{"formula": "otherwise H-covered Si(001)-2×1", "case": "band of the bend of SiH bonded to Cl and two Si (mixed with the wag of SiH2 bonded to two Si; the lower in wavenumber of 2 such; one mode per cell) at the reacting site before the step Cl* + H* → HCl(g) (with both atoms from the first of two neighbouring top atoms that aren't dimerised (SiH-Cl and SiH-H); each site atom also has an outer H), 2.4 nm² cell", "xc": "GGA-PBEsol", "remark": "not checked against measurements; rough, from few k-points", "in-plane IR intensity per cell (x + y) [km/mol]": 47}
{"formula": "amorphous SiO2 with 4.1 OH/nm²", "case": "band of the bend of CH bonded to two C (mixed with the C-C stretch of CH bonded to two C; the 2nd highest in wavenumber of 6 such; one mode per cell) at the reacting site after the step O-H* + SiPh(OMe)3 → O-SiPh(OMe)2* + MeOH, 1.5 nm² cell", "xc": "GGA-PBEsol", "remark": "not checked against measurements; one small patch, and a learned potential made the glass; the product may have lower forms; rough, from few k-points", "in-plane IR intensity per cell (x + y) [km/mol]": 19}